crystal & symmetry & case & functional & remark & result \\
\hline
ordered AlTe0.5Se0.5 & P3m1 & Ge-for-Al substitution (Ge_Al) (site 2 of 4), 1 in 16 & HSE06+D3(BJ) & doubtful: it includes the strain energy of another functional's geometry & substitution energy 1.91 eV \\
Ta3W2Mo2 & Fmmm & - & DFT-r2SCAN & - & density of states within about 0.4 eV of the Fermi level 0.610 states/eV per atom \\
BeHgS2 (100) surface & Pmn21 & 3.7 Å film & DFT-HSE06 & - & ionization potential 6.94 eV \\
Sr2IrZn7 & P-4m2 & neutral Zn vacancy defect (Vac_Zn) (site 3 of 5), 30-atom cell & DFT-PBEsol & - & density of states within about 0.4 eV of the Fermi level 0.491 states/eV per atom \\
CoPt2Pd & P4/mmm & - & DFT-PBEsol & - & bulk modulus 249 GPa \\
RbVBr3 & P63/mmc & - & PBEsol+DMFT & - & largest lasting moment of a d shell in the paramagnet 2.966 μB; largest instantaneous moment of a d shell 3.051 μB \\
Ga8TeSe3S4 & Pm & - & HSE06+D3(BJ) & - & calculated widest gap near the Fermi level 1.853 eV; calculated gap between filled and empty levels 1.853 eV \\
MgHg3Se2Te2 & Cmm2 & S-for-Se substitution (S_Se), 1 in 8 & GW (G0W0 from r2SCAN) & - & calculated widest gap near the Fermi level 0.433 eV; calculated gap between filled and empty levels 0.433 eV \\
FeIr2Ni8 (100) surface & C2/m & 12.3 Å film & DFT-PBEsol & - & surface energy 3.24 J/m² \\
Mg4Pt3 (0001) surface & R-3m & 7.1 Å film & DFT-PBEsol & doubtful & density of states within about 0.2 eV of the Fermi level 0.361 states/eV per atom \\
Zr2TiVC4 (11-20) surface & R3m & 6.3 Å film & DFT-PBEsol & - & work function 3.40 eV \\
ordered Cd0.5Zn0.5Te & P3m1 & vanadium-for-Zn substitution, 1 in 9 & r2SCAN+rVV10 & doubtful: the run may have ended in a false, metastable or unconverged electronic or spin state & calculated widest gap near the Fermi level 0.741 eV; calculated gap between filled and empty levels 0.000 eV \\